Computed values

According to DFT (PBE), ErFS in No. 129 has a density ρ of 7.58 g/cm3 and a ΔE vs. competing phases of 14 meV atom⁻¹. Measurements on it find a density of 7.63 g/cm³ (tetragonal PbFCl type, X-ray density).
At the r2SCAN meta-GGA level, Fe4Si4Th3 in No. 139 shows a density ρ of 8.81 g/cm3, a ΔE vs. competing phases of 16 meV atom⁻¹, an atomisation energy per atom of 5.52 eV atom⁻¹ and an electronic DOS g(EF) of 0.47 per eV per atom.
At the r²SCAN+rVV10 level, HgOTl in No. 12 shows a density ρ of 10.12 g/cm3 and an atomisation energy per atom of 2.48 eV atom⁻¹.
At the r2SCAN meta-GGA level, SrHfO3 in Imma shows a density ρ of 7.62 g/cm3, a ΔE vs. competing phases of -46 meV atom⁻¹ and an atomisation energy per atom of 6.98 eV atom⁻¹. In the lab, SrHfO3 (orthorhombic perovskite, Pnma) shows a density of 7.6 g/cm³.
At the r2SCAN meta-GGA level, CdCuFe4O8 in No. 8 shows a density ρ of 5.61 g/cm3, a ΔE vs. competing phases of 79 meV atom⁻¹ and an atomisation energy per atom of 4.73 eV atom⁻¹.
According to r2SCAN meta-GGA, GeO6Pb2Si in No. 31 has a density ρ of 6.19 g/cm3 and an atomisation energy per atom of 5.07 eV atom⁻¹.
At the r²SCAN+U level, AlCaCoLaO6 in No. 146 shows a density ρ of 5.70 g/cm3 and a ΔE vs. competing phases of 60 meV atom⁻¹.
At the r2SCAN meta-GGA level, GeLaPt5 in No. 166 shows a density ρ of 15.62 g/cm3, an atomisation energy per atom of 5.90 eV atom⁻¹ and an electronic DOS g(EF) of 0.698 per eV per atom.
According to r2SCAN meta-GGA, EuH6Li2Yb in No. 123 has a density ρ of 5.92 g/cm3, a ΔE vs. competing phases of 34 meV atom⁻¹, an atomisation energy per atom of 2.71 eV atom⁻¹ and an electronic DOS g(EF) of 0.15 per eV per atom.
According to r2SCAN meta-GGA, NiMnS2 in R-3m has a density ρ of 4.77 g/cm3, a ΔE vs. competing phases of 40 meV atom⁻¹ and an atomisation energy per atom of 4.21 eV atom⁻¹.
At the DFT (PBE) level, Ni2MnIn in Fm-3m shows a density ρ of 8.57 g/cm3, a ΔE vs. competing phases of 97 meV atom⁻¹, an atomisation energy per atom of 4.01 eV atom⁻¹ and an electronic DOS g(EF) of 0.68 per eV per atom.
According to r²SCAN+U, NiO3V in No. 9 has a density ρ of 5.36 g/cm3 and a ΔE vs. competing phases of 46 meV atom⁻¹.
According to r2SCAN meta-GGA, Mn2SSe in No. 99 has a density ρ of 4.01 g/cm3, a ΔE vs. competing phases of 66 meV atom⁻¹ and an atomisation energy per atom of 3.95 eV atom⁻¹.
According to DFT (PBE), Hf3Rh2IrBi3 in P3m1 has a density ρ of 12.94 g/cm3, a ΔE vs. competing phases of -10 meV atom⁻¹, an atomisation energy per atom of 5.68 eV atom⁻¹ and an electronic DOS g(EF) of 0.009 per eV per atom.
At the r2SCAN meta-GGA level, AsLaPt3 in No. 129 shows a density ρ of 13.73 g/cm3, a ΔE vs. competing phases of 35 meV atom⁻¹, an atomisation energy per atom of 5.77 eV atom⁻¹ and an electronic DOS g(EF) of 0.36 per eV per atom.
At the DFT (PBE) level, lanthanum cobaltite (LaCoO3) in No. 167 shows a density ρ of 7.24 g/cm3, a ΔE vs. competing phases of 18 meV atom⁻¹, an atomisation energy per atom of 5.94 eV atom⁻¹ and an electronic DOS g(EF) of 0.20 per eV per atom. Experiment gives it a density of 7.3 g/cm³ (perovskite, from unit-cell volume).
According to r²SCAN+U, corrugated-layer lithium iron(III) oxide has a density ρ of 4.35 g/cm3 and a ΔE vs. competing phases of 22 meV atom⁻¹. In the lab, LiFeO2 (cubic, Fm-3m) shows a density of 4.368 g/cm³ (single crystal).
According to r²SCAN+U, VTcCl6 in P31m has a density ρ of 2.89 g/cm3 and a ΔE vs. competing phases of -41 meV atom⁻¹.
According to r2SCAN meta-GGA, MnPt2Rh in No. 123 has a density ρ of 15.65 g/cm3, a ΔE vs. competing phases of 10 meV atom⁻¹, an atomisation energy per atom of 5.45 eV atom⁻¹ and an electronic DOS g(EF) of 0.76 per eV per atom.
According to r²SCAN+rVV10, Se5SnY2 in No. 12 has a density ρ of 5.92 g/cm3, a ΔE vs. competing phases of 63 meV atom⁻¹, an atomisation energy per atom of 4.68 eV atom⁻¹ and an electronic DOS g(EF) of 0.14 per eV per atom.
According to r²SCAN+rVV10, CdMgS2 in No. 33 has a density ρ of 3.52 g/cm3, a ΔE vs. competing phases of 25 meV atom⁻¹ and an atomisation energy per atom of 3.54 eV atom⁻¹.
According to r2SCAN meta-GGA, Ta2FePtSn2 in R3m has a density ρ of 12.52 g/cm3, a ΔE vs. competing phases of -36 meV atom⁻¹ and an atomisation energy per atom of 5.78 eV atom⁻¹.
At the r²SCAN+rVV10 level, SnGeTe2 in Cm shows a density ρ of 6.27 g/cm3 and an atomisation energy per atom of 3.29 eV atom⁻¹.
At the r2SCAN meta-GGA level, half-Heusler BiGdPt shows a density ρ of 12.15 g/cm3, a ΔE vs. competing phases of -156 meV atom⁻¹, an atomisation energy per atom of 5.12 eV atom⁻¹ and an electronic DOS g(EF) of 0.01 per eV per atom.